DFT results

With r2SCAN, we obtain for AsBiCs2LiNa3 (space group Pm) a heat of formation of -0.53 eV per atom.

Calculations on SrCaSb4 (space group P-1) with HISS yield a volume of 31.0 Å^3/atom.

With HSE06, we obtain for Ti2Rh (space group I4/mmm) (+1% biaxial strain in the (100) plane, other dimensions held) a calculated band gap of 0.00 eV. Experimentally, unstrained Ti2Rh (phase not stated) has a band gap of 0 eV (a metal, no gap).

Calculations on C4HfNbSi2 (space group P3m1) (-2.25% biaxial strain in the (0001) plane, other dimensions held) with PBEsol yield a calculated band gap of 0.00 eV.